Computed values

[scalar-relativistic r2SCAN] two-atom system of uncharged F and Tc in free space, lowest electronic state found: energy of the next electron configuration found above the lowest at 0.2 Å separation = 0.24 eV, energy of the next electron configuration found above the lowest at 0.25 Å separation = 0.56 eV, energy of the next electron configuration found above the lowest at 0.3 Å separation = 0.45 eV, energy of the next electron configuration found above the lowest at 0.35 Å separation = 0.23 eV, energy of the next electron configuration found above the lowest at 0.4 Å separation = 0.19 eV, energy of the next electron configuration found above the lowest at 0.45 Å separation = 0.35 eV
[HISS] amorphous indium zinc oxide (5:1 In:Zn) with one O replaced by F, at an O site originally bonded to Zn at 2.04 Å, In at 2.27 Å, In at 2.32 Å, In at 2.43 Å, In at 2.53 Å (remark: a learned potential made the glass; not checked against measurements; one site in one model): (1+/1-) transition level below the conduction band = -0.95 eV
[optB88-vdW//rev-vdW-DF2] PdAl intermetallic [No. 198], (110) face, outer planes as cut: Al/Al/AlPd/Pd at depths of 0.0/0.4/1.1/1.8 Å (remark: not checked against measurements): electron work function = 4.30 eV
[r2SCAN+rVV10//PBE0-D3(BJ)] the gas-phase reaction W2O2Cl8 → 2 WOCl4 (remark: not checked against measurements): enthalpy of dissociation at 298 K = 38.5 kJ mol⁻¹
[r2SCAN+rVV10//rev-vdW-DF2] H atom transfer from adsorbed CH₃CH₂CH₂C to the Si-terminated C54-TiSi₂(111) surface, leaving CH₃CH₂CHC* (remark: the same calculation in rev-vdW-DF2 missed its lab check): activation barrier relative to the adsorbed reactant = 0.76 eV
[LAK on r2SCAN geometries] a-InGaO (In:Ga = 1:1), O atom (bonded to 2 In and 1 Ga; 3.77 Å from the defect) at an O vacancy (charge +2; the missing O was bonded to 2 In and 1 Ga; nearest metals In at 2.1 Å, In at 2.4 Å, Ga at 2.6 Å, Ga at 3.6 Å and In at 3.7 Å) (remark: such values missed their lab check; a learned potential made the glass; includes a lasting rearrangement of the glass): nuclear quadrupole coupling constant C_Q of ¹⁷O = 5.31 MHz
[ωB97M-V//ωB97X-D3(BJ)] gas-phase dissociation 1-C6H12⁺ → nPr⁺ (rearranged) + allyl, parent molecule: 1-hexene, allyl: allyl radical (remark: not checked against measurements): D(0 K) = 1.06 eV
[r2SCAN-D4//ωB97X-D3(BJ)] the gas-phase dissociative ionization e⁻ + InCl2(AsH3) → InCl2⁺ + AsH3 + 2 e⁻ (remark: not checked against measurements): Eth (thermochemical, 0 K) = 8.61 eV
[RPBE//rev-vdW-DF2] the reaction HCN* → CN* + H* on Rh(211) (remark: not checked against measurements): ΔE_rxn (species adsorbed separately) = -0.38 eV
[LAK + Landauer transport] the Σ41 (443)[1-10] symmetric tilt grain boundary in bcc Ta (remark: the same calculation in r2SCAN missed its lab check): specific resistance (resistance × area) = 0.746 fΩ m², average reflection probability R = 55.0 %, Landauer conductance per unit area = 0.7367 ×10¹⁵ S/m²
[r2SCAN with semicore states] amorphous indium gallium zinc oxide with an atomic ratio of In:Ga:Zn = 4:1:1, O atom (bonded to 1 In, 2 Ga and 1 Zn at 1.87 to 2.23 Å), defect-free, quenched sample 1 (remark: such values missed their lab check; a learned potential made the glass): nuclear quadrupole coupling constant C_Q of ¹⁷O = 3.26 MHz
[r2SCAN on r2SCAN+rVV10 geometries] free-standing α-Al₂O₃(101̄0) thin film (corundum, R3̄c, 8 cation layers), indexed on a 4.8 × 4.8 × 13.0 Å cell, 2×1 cell, bare, doped with 1 Y for Al per 123 Å² cell, dopants in the outermost cation layer (remark: the same calculation in r2SCAN+rVV10 missed its lab check): Y seg. energy vs. mid-slab position (favourable when negative) = -2.116 eV per Y
[RPBE//rev-vdW-DF2] reaction Sc(Me-amd)Cp2* + H* → ScCp2* + HMe-amd* on Al/Sc-terminated Al3Sc(111), HMe-amd: N,N'-dimethylacetamidine, Me-amd: N,N'-dimethylacetamidinate (remark: only an estimate, as no saddle converged): activation barrier with respect to the separately adsorbed reactants = 2.50 eV
[PBEsol ΔSCF on r2SCAN+rVV10 geometries] bare monoclinic-phase HfO₂ (1̄11) substrate, surface Hf atom (bonded to 6 O, and to F of the adsorbate; 1.1 Å below the adsorbate-free surface's top heavy atom; one of 2 alike) beside intact adsorbed MoF6, coverage 0.76 per nm² (remark: its lab check passed, but had no case like this; its calibration, in a metal, may not carry over; at best metastable, as a reacted form is lower; less sure for a transition metal in a compound): hafnium 4f7/2 ionisation energy referred to the adsorbate-free surface's vacuum level after calibration against a single measured line = 21.47 eV
[DFT (r2SCAN)] low-density amorphous InGaZnO₄ (5.53 g/cm³), O atom (bonded to 4 In; 3.14 Å from the defect) at interstitial H (charge +1; as a hydroxyl; nearest metals Zn at 2.4 Å, Ga at 2.5 Å, Ga at 2.5 Å, In at 2.6 Å and In at 3.0 Å) (remark: not checked against measurements; a learned potential made the glass; without the cell's charged background, about 0.2 eV higher per unit of positive charge; with the core hole its sign may differ): initial-state oxygen 1s core-electron binding energy minus its mean value in the film without defects = 0.06 eV, defect-induced initial-state shift in the O 1s binding energy of the same atom = 0.13 eV
[HISS] Si₂N₂O/Si(001) interface with a nearby nitrogen vacancy, 4.3 Å into the amorphous Si2N2O from interface 1, total charge +1, reaction: among the atoms of the N vacancy + H2, a step that breaks Si-Si and H-H and forms N-Si, Si-H, Si-H and Si-H (remark: one path at one site in one model; the H2 is bound to the site; not checked against measurements): ΔE_rxn = -1.09 eV
[ωB97M-V//ωB97X-D3(BJ)] gas-phase ligand exchange Ru(Me-amd)2(CO)2 + Al(CH3)3 → Ru(Me-amd)(CH3)(CO)2 + Al(Me-amd)(CH3)2, Me-amd: N,N'-dimethylacetamidinate: transmission coefficient κ (Eckart tunneling, highest TS, 100 °C) = 1, transmission coefficient κ (Eckart tunneling, highest TS, 200 °C) = 1, transmission coefficient κ (Eckart tunneling, highest TS, 300 °C) = 1, transmission coefficient κ (Eckart tunneling, highest TS, 400 °C) = 1
[DFT (r2SCAN)] Si [No. 227], cleavage through a sheet of N on Si sites in the (111) plane, 1.95 N per nm² or 1 per 4 primitive cells of the plane, neutral cell, cut between atomic planes 2.36 Å apart (remark: on a k-mesh that may miss the band edges): calculated Eg with the two halves rigidly pulled apart by 0.25 Å = 0.00 eV, calculated Eg with the two halves rigidly pulled apart by 0.45 Å = 0.00 eV, calculated Eg with the two halves rigidly pulled apart by 0.49 Å = 0.00 eV, calculated Eg with the two halves rigidly pulled apart by 0.65 Å = 0.00 eV, calculated Eg with the two halves rigidly pulled apart by 0.9 Å = 0.00 eV, calculated Eg with the two halves rigidly pulled apart by 1.4 Å = 0.15 eV
[PBE0-D3(BJ) on r2SCAN+rVV10 geometries] hydrogenated amorphous silicon nitride (SiN:H) with 20% H (modelled as Si44N62H26), reaction Si-H + CH3OH → Si-OCH3 + H2 of one molecule with one Si-H bond, at one 1.49 Å bond picked for a low product, with the attacked Si bonded to 1 H and 3 N, and the leaving H to 1 Si (remark: the glass is a bond-switching model): calculated E_LUMO − E_HOMO at Γ for the starting cell without the molecule = 5.20 eV, calculated HOMO–LUMO gap of the reactant-complex cell at Γ = 5.19 eV, calculated zone-centre energy gap of the cell at the reaction's saddle point = 5.18 eV, calculated Eg(Γ) of the product cell = 5.25 eV
[ωB97M-V//ωB97X-D3(BJ)] gaseous Ir(EtCp)(CO), name: carbonyl(ethylcyclopentadienyl)iridium (remark: not checked against measurements; a ground state's spin is unsure): vertical ionization potential = 6.93 eV, adiabatic ionization energy = 6.65 eV, EA_vert = 1.24 eV, adiabatic electron affinity (AEA) = 1.52 eV
[transition-state theory on optB88-vdW//r2SCAN+rVV10] amorphous TiO₂ with 4.1 OH/nm², reaction O-H* + Hf(NMe2)4 → O-Hf(NMe2)3* + HNMe2 (Hf(NMe2)4 = tetrakis(dimethylamido)hafnium) at a full inhibitor layer of aniline (bound by aniline + OH* → C6H6N* + H2O; 2.7 per nm²), 1.46 nm² cell, gas at 10 Pa (remark: not checked against measurements; a surface atom is drawn up, over an unknown barrier; one patch of a glass that a learned potential made; with estimated vibrations): log kb (base 10, backward reaction, s⁻¹) at 250 °C = 4.9, −kB d ln k_des/d(1/T) of the gaseous product at 250 °C = 1.42 eV, log10 k in s⁻¹ for the product desorption step at 250 °C = 4.3
[r2SCAN on HSE06 geometries] beta-Ga₂O₃ [No. 12], gallium vacancy defect (VGa), charge 0, spin 1/2, on the Ga site with 4 O at a mean 1.84 Å, about C1 symmetry, nucleus: Ga with 5 O at 1.88 to 2.10 Å, 3.79 Å from the atom with the most spin (remark: this charge is never the stable one): e²qQ/h for ⁶⁹Ga = 27.9 MHz, net spin within the atom's Voronoi cell = 0.002 electrons
[r2SCAN+rVV10] a 5-atom Ag cluster on bare β-Mo2N(001), lowest form found, unreacted with the surface (remark: this method missed its lab check; the slab's magnetism may be an artefact): energy released per atom when isolated adatoms aggregate into the cluster (positive if exothermic) = 0.20 eV, adatom detachment energy (one atom, final state an isolated adatom) = 0.56 eV, energy per metal atom referenced to the bulk phase of the metal = 0.14 eV, Eb = (E_slab + n E_atom − E_cluster/slab)/n = 3.03 eV
[PBEsol ΔSCF on r2SCAN geometries] wurtzite GaN, tin-for-gallium substitution complexed with an oxygen-for-nitrogen substitution (SnGa–ON), charge 0, atom: Sn with 3 N at 2.14 Å and 1 O at 2.70 Å, part of the defect (remark: such values missed their lab check, which had only other elements): Sn 3d binding energy minus that of tin substituting for gallium in charge state +1 = -1.63 eV